We ran r2SCAN on HfAu2Zn8 [Immm] and found that its unscreened plasma energy of free electrons is 4.26 eV, its least unscreened plasma energy over polarisations is 3.28 eV, its lowest plasmon is 12.44 eV, its plasmonic quality −ε1/ε2 at 633 nm is 0.16, its sunlight absorbed by an opaque piece is 34 % and its daylight through a 10 nm film is 15 %.
When cerium magnesium antimonide (Ce<sub>6</sub>Mg<sub>23</sub>Sb) [Fm-3m, No. 225] is calculated with r2SCAN, the unscreened plasma energy of free electrons is 1.89 eV, the lowest plasmon is 11.21 eV, the plasmonic quality −ε1/ε2 at 633 nm is 0.33, the sunlight absorbed by an opaque piece is 35 %, the daylight through a 10 nm film is 26 % and the mean interband ε2 from 800 to 2500 nm is 52.
We ran r2SCAN on Ti2ZnIn [P4/mmm] and found that its unscreened plasma energy of free electrons is 3.48 eV, its least unscreened plasma energy over polarisations is 2.07 eV, its lowest plasmon is 14.22 eV, its sunlight absorbed by an opaque piece is 46 %, its daylight through a 10 nm film is 25 % and its width of hyperbolic range is 0.00 eV.
When Sc<sub>5</sub>CuIn<sub>4</sub> intermetallic [P4/mmm, No. 123] is calculated with r2SCAN, the unscreened plasma energy of free electrons is 3.53 eV, the least unscreened plasma energy over polarisations is 2.61 eV, the lowest plasmon is 12.91 eV, the sunlight absorbed by an opaque piece is 47 %, the daylight through a 10 nm film is 26 % and the width of hyperbolic range is 0.00 eV.
When Ti<sub>6</sub>GeSb<sub>2</sub> [P-62m, No. 189] is calculated with r2SCAN, the unscreened plasma energy of free electrons is 1.52 eV, the least unscreened plasma energy over polarisations is 1.45 eV, the lowest plasmon is 17.80 eV, the plasmonic quality −ε1/ε2 at 633 nm is 0.26, the sunlight absorbed by an opaque piece is 44 % and the daylight through a 10 nm film is 33 %.
We ran r2SCAN on Y<sub>6</sub>PtAg<sub>5</sub> intermetallic [Cmmm, No. 65] and found that its unscreened plasma energy of free electrons is 4.32 eV, its least unscreened plasma energy over polarisations is 4.17 eV, its lowest plasmon is 11.56 eV, its plasmonic quality −ε1/ε2 at 633 nm is 0.63, its sunlight absorbed by an opaque piece is 38 % and its daylight through a 10 nm film is 53 %.
We ran r2SCAN on BaPd<sub>3</sub>Al<sub>2</sub> intermetallic [P6/mmm, No. 191] and found that its unscreened plasma energy of free electrons is 4.66 eV, its least unscreened plasma energy over polarisations is 2.46 eV, its lowest plasmon is 16.54 eV, its plasmonic quality −ε1/ε2 at 633 nm is 0.79, its sunlight absorbed by an opaque piece is 37 % and its daylight through a 10 nm film is 41 %.
We ran r2SCAN on YNi2Al [R-3m] and found that its unscreened plasma energy of free electrons is 5.59 eV, its least unscreened plasma energy over polarisations is 4.08 eV, its lowest plasmon is 14.20 eV, its plasmonic quality −ε1/ε2 at 633 nm is 0.37, its sunlight absorbed by an opaque piece is 35 % and its daylight through a 10 nm film is 28 %.
When TiNi<sub>2</sub>Rh intermetallic [P4/mmm, No. 123] is calculated with r2SCAN, the unscreened plasma energy of free electrons is 3.74 eV, the least unscreened plasma energy over polarisations is 3.58 eV, the lowest plasmon is 10.18 eV, the sunlight absorbed by an opaque piece is 37 %, the daylight through a 10 nm film is 6 % and the width of hyperbolic range is 0.00 eV.
When HoPtGa intermetallic [Pnma, No. 62] is calculated with r2SCAN, the unscreened plasma energy of free electrons is 4.27 eV, the least unscreened plasma energy over polarisations is 3.47 eV, the lowest plasmon is 14.62 eV, the plasmonic quality −ε1/ε2 at 633 nm is 0.16, the sunlight absorbed by an opaque piece is 41 % and the daylight through a 10 nm film is 36 %.
We ran r2SCAN on SrNiAgGe2 [I-4m2] and found that its unscreened plasma energy of free electrons is 5.01 eV, its least unscreened plasma energy over polarisations is 4.66 eV, its lowest plasmon is 13.54 eV, its sunlight absorbed by an opaque piece is 45 %, its daylight through a 10 nm film is 38 % and its width of hyperbolic range is 0.00 eV.
We ran r2SCAN on Ba2PdPt3Ga4 [P-4m2] and found that its unscreened plasma energy of free electrons is 4.21 eV, its least unscreened plasma energy over polarisations is 2.48 eV, its lowest plasmon is 11.85 eV, its plasmonic quality −ε1/ε2 at 633 nm is 0.58, its sunlight absorbed by an opaque piece is 36 % and its daylight through a 10 nm film is 35 %.
When LaZnGa intermetallic [P6<sub>3</sub>/mmc, No. 194] is calculated with r2SCAN, the unscreened plasma energy of free electrons is 2.83 eV, the least unscreened plasma energy over polarisations is 2.01 eV, the lowest plasmon is 12.56 eV, the sunlight absorbed by an opaque piece is 47 %, the daylight through a 10 nm film is 31 % and the width of hyperbolic range is 0.00 eV.
When magnesium hafnium niobium nitride (Mg<sub>3</sub>Hf<sub>2</sub>NbN<sub>6</sub>) [C2/m, No. 12] is calculated with r2SCAN, the unscreened plasma energy of free electrons is 3.14 eV, the least unscreened plasma energy over polarisations is 2.27 eV, the lowest plasmon is 1.40 eV, the width of clear window above plasmon is 1.30 eV, the sunlight absorbed by an opaque piece is 70 % and the daylight through a 10 nm film is 84 %.
When Sc<sub>10</sub>Ge<sub>4</sub>N<sub>3</sub> [I4/mmm, No. 139] is calculated with r2SCAN, the unscreened plasma energy of free electrons is 2.73 eV, the least unscreened plasma energy over polarisations is 1.96 eV, the lowest plasmon is 15.38 eV, the sunlight absorbed by an opaque piece is 53 %, the daylight through a 10 nm film is 37 % and the width of hyperbolic range is 0.00 eV.
We ran r2SCAN on yttrium indium aluminum carbide (Y<sub>2</sub>InAlC) [P4/mmm, No. 123] and found that its unscreened plasma energy of free electrons is 2.89 eV, its least unscreened plasma energy over polarisations is 2.84 eV, its lowest plasmon is 14.06 eV, its plasmonic quality −ε1/ε2 at 633 nm is 0.02, its sunlight absorbed by an opaque piece is 45 % and its daylight through a 10 nm film is 23 %.
When Sc2CoSi3 [Cm] is calculated with r2SCAN, the unscreened plasma energy of free electrons is 3.16 eV, the least unscreened plasma energy over polarisations is 2.69 eV, the lowest plasmon is 17.67 eV, the plasmonic quality −ε1/ε2 at 633 nm is 0.02, the sunlight absorbed by an opaque piece is 43 % and the daylight through a 10 nm film is 23 %.
We ran r2SCAN on Y6Ru5Cu [Cmmm] and found that its unscreened plasma energy of free electrons is 4.54 eV, its least unscreened plasma energy over polarisations is 4.33 eV, its lowest plasmon is 11.44 eV, its plasmonic quality −ε1/ε2 at 633 nm is 0.22, its sunlight absorbed by an opaque piece is 41 % and its daylight through a 10 nm film is 35 %.
We ran r2SCAN on CrMnFeGa [I-4m2] and found that its unscreened plasma energy of free electrons is 3.37 eV, its least unscreened plasma energy over polarisations is 3.07 eV, its lowest plasmon is 16.63 eV, its plasmonic quality −ε1/ε2 at 633 nm is 0.06, its sunlight absorbed by an opaque piece is 43 % and its daylight through a 10 nm film is 20 %.
We ran r2SCAN on SrAl2SnSi [P3m1] and found that its unscreened plasma energy of free electrons is 2.08 eV, its least unscreened plasma energy over polarisations is 1.12 eV, its lowest plasmon is 13.27 eV, its sunlight absorbed by an opaque piece is 58 %, its daylight through a 10 nm film is 25 % and its width of hyperbolic range is 0.07 eV.
We ran r2SCAN on BaLa<sub>4</sub>Au<sub>5</sub> intermetallic [P4/mmm, No. 123] and found that its unscreened plasma energy of free electrons is 4.36 eV, its least unscreened plasma energy over polarisations is 3.39 eV, its lowest plasmon is 10.11 eV, its plasmonic quality −ε1/ε2 at 633 nm is 0.42, its sunlight absorbed by an opaque piece is 39 % and its daylight through a 10 nm film is 42 %.
We ran r2SCAN on LuNi2Ge2 [I4/mmm] and found that its unscreened plasma energy of free electrons is 5.09 eV, its least unscreened plasma energy over polarisations is 4.55 eV, its lowest plasmon is 17.43 eV, its plasmonic quality −ε1/ε2 at 633 nm is 0.08, its sunlight absorbed by an opaque piece is 43 % and its daylight through a 10 nm film is 41 %.
We ran r2SCAN on Ca2Ga3Al [Cm] and found that its unscreened plasma energy of free electrons is 3.27 eV, its least unscreened plasma energy over polarisations is 2.73 eV, its lowest plasmon is 13.16 eV, its sunlight absorbed by an opaque piece is 43 %, its daylight through a 10 nm film is 14 % and its width of hyperbolic range is 0.00 eV.
We ran r2SCAN on V<sub>6</sub>RhSn intermetallic [Pm-3, No. 200] and found that its unscreened plasma energy of free electrons is 2.38 eV, its lowest plasmon is 18.12 eV, its plasmonic quality −ε1/ε2 at 633 nm is 0.24, its sunlight absorbed by an opaque piece is 34 %, its daylight through a 10 nm film is 14 % and its mean interband ε2 from 800 to 2500 nm is 62.
When Ni<sub>3</sub>Zn<sub>2</sub>Al intermetallic [P-3m1, No. 164] is calculated with r2SCAN, the unscreened plasma energy of free electrons is 6.61 eV, the least unscreened plasma energy over polarisations is 6.46 eV, the lowest plasmon is 16.61 eV, the plasmonic quality −ε1/ε2 at 633 nm is 0.45, the sunlight absorbed by an opaque piece is 36 % and the daylight through a 10 nm film is 39 %.
We ran r2SCAN on NiZn<sub>2</sub>Al intermetallic [Pmmn, No. 59] and found that its unscreened plasma energy of free electrons is 6.37 eV, its least unscreened plasma energy over polarisations is 5.26 eV, its lowest plasmon is 15.34 eV, its sunlight absorbed by an opaque piece is 38 %, its daylight through a 10 nm film is 16 % and its width of hyperbolic range is 0.00 eV.
When AuSn3Se4 [I4/mmm] is calculated with r²SCAN+rVV10, the unscreened plasma energy of free electrons is 3.90 eV, the least unscreened plasma energy over polarisations is 3.78 eV, the lowest plasmon is 15.97 eV, the sunlight absorbed by an opaque piece is 42 %, the daylight through a 10 nm film is 14 % and the width of hyperbolic range is 0.00 eV.
We ran r2SCAN on CaY intermetallic [P-3m1, No. 164] and found that its unscreened plasma energy of free electrons is 1.94 eV, its least unscreened plasma energy over polarisations is 1.81 eV, its lowest plasmon is 10.32 eV, its plasmonic quality −ε1/ε2 at 633 nm is 0.38, its sunlight absorbed by an opaque piece is 43 % and its daylight through a 10 nm film is 33 %.
We ran r2SCAN on Cu<sub>4</sub>In<sub>3</sub>Sn intermetallic [Pmm2, No. 25] and found that its unscreened plasma energy of free electrons is 7.87 eV, its least unscreened plasma energy over polarisations is 6.92 eV, its lowest plasmon is 11.98 eV, its plasmonic quality −ε1/ε2 at 633 nm is 0.71, its sunlight absorbed by an opaque piece is 19 % and its daylight through a 10 nm film is 16 %.
We ran r2SCAN on CaY<sub>2</sub>Rh<sub>3</sub> intermetallic [P4/mmm, No. 123] and found that its unscreened plasma energy of free electrons is 5.43 eV, its least unscreened plasma energy over polarisations is 5.32 eV, its lowest plasmon is 10.44 eV, its plasmonic quality −ε1/ε2 at 633 nm is 0.55, its sunlight absorbed by an opaque piece is 38 % and its daylight through a 10 nm film is 45 %.
When WNi6Rh [I4/mmm] is calculated with r2SCAN, the unscreened plasma energy of free electrons is 3.46 eV, the plasmonic quality −ε1/ε2 at 633 nm is 0.24, the sunlight absorbed by an opaque piece is 32 %, the daylight through a 10 nm film is 13 %, the width of hyperbolic range is 0.00 eV and the mean interband ε2 from 800 to 2500 nm is 65.
When ZrIr5P [P4/mmm] is calculated with r2SCAN, the unscreened plasma energy of free electrons is 5.02 eV, the least unscreened plasma energy over polarisations is 4.74 eV, the sunlight absorbed by an opaque piece is 42 %, the daylight through a 10 nm film is 25 %, the width of hyperbolic range is 0.00 eV and the mean interband ε2 from 800 to 2500 nm is 41.